DFT results

According to DFT (PBE), Sb substituting for Ge (site 2 of 2) in HfZrGe2O8 (C2) (1 in 4) has a total magnetization of the cell of 0.998 μ_B and a largest single-site spin moment (m_max) of 0.232 μ_B.

According to rev-vdW-DF2, the (0 0 1) face of orthorhombic PdGe (9.5 Å thick layer) has an electronic DOS in a window of about ±0.2 eV centered on the Fermi energy of 0.512 states/eV per atom.

At the HSE06@PBE level, AgLiS (Cmcm, No. 63) shows a computed minimum direct band gap of 2.857 eV.

According to DFT (PBEsol), the (1 0 0) face of SnSi3 (Pmma, No. 51) (film thickness: 4.0 Å, termination: H) has a nucleus-to-nucleus film thickness excluding hydrogen atoms of 2.184 Å and a shortest distance between non-H atoms of 2.342 Å.